* a Wulff-shaped particle of rock salt (Fm-3m) ZnO, with water at a chemical potential of -1.5 eV from a free molecule's energy at 0 K, from bulk and surface energies alone: PBEsol on r2SCAN+rVV10 geometries (remark: the same calculation in r2SCAN+rVV10 missed its lab check; rough under about 2 nm) equivalent sphere diameter below which it is more stable than the wurtzite (P63mc) phase (at that phase's density) 1.6 nm
* non-crystalline In–Ga–Zn oxide with [In]:[Ga]:[Zn] = 2:1:3, Zn atom (bonded to 4 O; 3.66 Å from the defect) at an O vacancy with two H 3.6 and 3.9 Å away (charge +2; as one H on metal and a hydroxyl; the missing O was bonded to 1 In and 3 Zn; the metals nearest to the vacant site are Zn at 1.7 Å, Zn at 2.2 Å, Zn at 2.2 Å, In at 2.5 Å and Zn at 3.0 Å): LAK on r2SCAN geometries (remark: such values missed their lab check; a learned potential made the glass) QCC C_Q for Zn-67 29.9 MHz